DFT results

Within MEAM (force field), 3C-SiC (F-43m) is found to have a total-energy difference E − E_P3m1 of -5.18 meV per atom.